First-principles data

1. Cu$_{2}$HgGeTe$_{3}$S (#8): r²SCAN energy of mixing from Cu2HgGeS4 and Cu2HgGeTe4 in the I-42m structure 21.48 meV/atom